Relaxed structures from a DFT study of OH adsorbed on bare tetragonal SrTiO3(001), TiO2-ended

They can include metastable forms and reference structures, such as a clean host or a free molecule. Learned potentials proposed many of the starting structures, and made any amorphous part.

A slab (HO65Sr16Ti24, net moment 1 μB), relaxed in r2SCAN+rVV10 with the first 40 atoms held:
106
Lattice="11.0046 0 0 0 11.0046 0 0 0 25" pbc="T T F"
O 1.368 1.44 5.019
O 4.113 1.425 5.011
O 6.871 1.44 5.019
O 9.615 1.425 5.011
O 1.376 4.192 5.007
O 4.133 4.176 5
O 6.878 4.192 5.007
O 9.636 4.176 5
O 1.368 6.943 5.019
O 4.113 6.928 5.011
O 6.871 6.943 5.019
O 9.615 6.928 5.011
O 1.376 9.694 5.007
O 4.133 9.679 5
O 6.878 9.694 5.007
O 9.636 9.679 5
Ti 2.747 2.672 5.094
Ti 8.249 2.672 5.094
Ti 5.495 5.42 5.092
Ti 10.997 5.42 5.092
Ti 2.747 8.175 5.094
Ti 8.249 8.175 5.094
Ti 5.495 10.922 5.092
Ti 10.997 10.922 5.092
Sr -0.001 2.709 6.84
Sr 5.502 2.709 6.84
Sr 2.739 5.46 6.839
Sr 8.241 5.46 6.839
Sr -0.001 8.211 6.84
Sr 5.502 8.211 6.84
Sr 2.739 10.963 6.839
Sr 8.241 10.963 6.839
O 5.492 0.015 6.94
O 10.994 0.015 6.94
O 2.755 2.787 6.94
O 8.258 2.787 6.94
O 5.492 5.518 6.94
O 10.994 5.518 6.94
O 2.755 8.29 6.94
O 8.258 8.29 6.94
O 1.501 1.297 8.881
O 6.988 1.297 8.89
O 4.247 1.532 8.89
O 9.732 1.533 8.896
Ti 2.759 2.667 8.888
Ti 8.252 2.67 8.89
O 1.252 4.043 8.908
O 6.753 4.052 8.895
O 4.005 4.283 8.907
O 9.505 4.282 8.904
Ti 5.484 5.439 8.885
Ti 10.989 5.415 8.892
O 1.494 6.784 8.884
O 6.989 6.797 8.884
O 4.245 7.028 8.882
O 9.741 7.025 8.903
Ti 2.733 8.181 8.889
Ti 8.273 8.185 8.889
O 1.27 9.524 8.905
O 6.749 9.545 8.902
O 4.007 9.781 8.919
O 9.491 9.762 8.913
Ti 5.485 10.92 8.893
Ti 10.989 10.934 8.985
O 0.006 0.03 10.819
O 8.221 2.796 10.849
O 5.503 0.035 10.858
Sr 0 2.656 10.948
Sr 5.502 2.721 10.914
O 2.763 2.773 10.853
Sr 2.738 5.468 10.914
O 5.497 5.541 10.862
Sr 8.238 5.468 10.911
O 11.001 5.533 10.859
O 2.772 8.226 10.855
Sr 5.493 8.219 10.911
O 8.224 8.247 10.862
Sr 8.297 10.967 10.95
Sr 10.997 8.274 10.956
Sr 2.68 10.961 10.95
O 9.592 1.418 12.724
Ti 2.739 2.681 12.692
Ti 8.253 2.685 12.691
Ti 10.996 5.441 12.689
Ti 5.487 5.454 12.703
Ti 2.725 8.205 12.696
Ti 8.246 8.192 12.7
O 1.395 9.634 12.728
Ti 5.497 10.95 12.689
O 1.393 1.429 12.775
O 4.124 1.415 12.807
O 6.862 1.432 12.799
O 1.376 4.172 12.791
O 4.133 4.17 12.798
O 6.872 4.189 12.802
O 9.633 4.161 12.793
O 1.372 6.91 12.804
O 4.122 6.911 12.825
O 6.865 6.93 12.82
O 9.611 6.905 12.798
O 9.626 9.639 12.757
O 4.137 9.663 12.785
O 6.878 9.68 12.793
Ti 10.976 10.91 13.05
O 0.006 0.024 14.858
H 0.563 0.663 15.309
